DFT results

Calculations on GdFe$_{2}$Si$_{2}$ in #139 with r2SCAN yield a colour parameter L* of 73, a CIELAB a* of 1, a CIELAB b* of 4 and a C* (CIELAB color) of 5.